[PBE] (010) MnP-type PtSi surface, t_film = 9.0 Å: vacuum work function = 5.0 eV; vs measured: PtSi (Pnma): work function = 5.4 eV (300 K)
[HSE06] (001) alpha-SrSi2 surface, t_film = 8.1 Å (remark: doubtful): vacuum work function = 3.5 eV
[r2SCAN] (010) CuSn4 surface in Ccce, no. 68, t_film = 6.0 Å: vacuum work function = 3.9 eV
[PBEsol] (100) D022-TiGa3 surface in I4/mmm, no. 139, t_film = 5.7 Å: vacuum work function = 4.4 eV
[HSEsol] PdAu, thin (11-20)-oriented layer, ≈8 Å thick, Au → Ag substitution at the outermost Au sites: vacuum work function = 4.7 eV
[PBE] Ni3Sn in P63/mmc, (0001) surface, 6.3 Å film: vacuum work function = 4.5 eV
[LDA] MnFeSeTe in Pmm2, sheet, 1 layer (remark: doubtful): vacuum work function = 4.2 eV
[PBEsol] (110) rock-salt PbS surface, t_film = 6.3 Å: vacuum work function = 4.3 eV; vs measured: PbS (Fm-3m): work function = 4.8 eV